DFT results

* gaseous TiCl2(OtBu)⁺, singlet, cation of: (tert-butoxo)dichlorotitanium: ωB97X-D3(BJ) center-to-ligand Ti-Cl separation 2.132 angstrom, interatomic distance d(Ti-O) 1.664 angstrom, angle between two Ti–Cl bonds 115 degrees, ∠Cl–Ti–O 111 degrees